First-principles data

PET-OMAD-S (machine-learned potential) run on hexagonal Al3NP2 (P63mc), at 5 GPa finished: volume = 16.1 Å³ per atom
vdW-DF3-opt1 run on hexagonal AuGe (P63/mmc) finished: volume = 19.6 Å³ per atom
r2SCAN run on cubic MoFe2Al (Fm-3m) (remark: not the ground state; doubtful) finished: volume = 13.0 Å³ per atom
PET-MAD-S 1.6 (machine-learned potential) run on LuInF4 (C2/c) finished: volume = 17.9 Å³ per atom
PET-MAD-S 1.6 (machine-learned potential) run on K2Cu2SeS (C2/m) finished: volume = 22.9 Å³ per atom
PBEsol run on hexagonal Hf5TiS6 (P-62m) finished: volume = 16.3 Å³ per atom
MACE-MPA-0 (machine-learned potential) run on tetragonal SrYZn (P4/nmm) finished: volume = 32.6 Å³ per atom
vdW-DF run on VPdNi (P-6m2) finished: volume = 13.7 Å³ per atom